Calculated properties

With r2SCAN meta-GGA, we obtain for rutile-type PdF₂ (P4₂/mnm) a calculated smallest direct band-gap energy E_g,dir of 1.45 eV. With r2SCAN meta-GGA, we obtain for beta-TiBa₂O₄ a calculated smallest direct band-gap energy E_g,dir of 4.91 eV. With r2SCAN meta-GGA, we obtain for ZnSr₂O₃ (Pnma) a calculated smallest direct band-gap energy E_g,dir of 3.29 eV.